Calculated properties

Crystal  Symmetry  Case  Method  Remark  DOS within ~0.4 eV of EF [states/eV per atom]
BaBiO₃ (barium bismuthate)  P-1  P_Bi (site 2 of 2), 1 in every 6 substituted  TM  -  0.057
Ta3W3Mo  Cm  Bi substituting for W (site 1 of 3), 1 in 12  DFT-r2SCAN  -  0.639
ScAuZnIn  F-43m  Hg_Zn, 1 in every 8 substituted  DFT-HSE06  -  0.284
BaRhCu2  R3m  neutral Rh-on-Cu antisite (site 2 of 2), 32-atom cell  r2SCAN+SOC  doubtful: the average over energy may be far from the value at the Fermi level itself, and can even change the other way  0.548
Pt₆ZnSb  Fm-3m  V_Zn (q = 0), 32-atom supercell  DFT-PBEsol  -  0.605
Cu3In  C2/m  -  DFT (LDA)  -  0.275
Ge₆Si₅C  Pm  V_Si (q = 0) (site 1 of 5), 72-atom supercell  r2SCAN+SOC  doubtful: a label or description may not fit the structure that was computed  0.113
rock-salt yttrium monosulfide  -  Se_S, with 6.25% selenium  DFT-r2SCAN  -  0.455